Computed values

r2SCAN+rVV10 predicts that a shorted capacitor of tetragonal (P4mm) PbTiO3 (001) between Pt(001) electrodes (21 cation planes thick, ending in TiO2, fcc Pt strained to fit the film, abrupt single-domain model, planes counted from the interface that the polarization points away from) (remark: not checked against measurements) has a local density of states at the Fermi energy in cation plane 19 of 0.024 per eV per cation, a local density of states at the Fermi energy in cation plane 20 of 0.045 per eV per cation and a local density of states at the Fermi energy in cation plane 21 of 0.28 per eV per cation.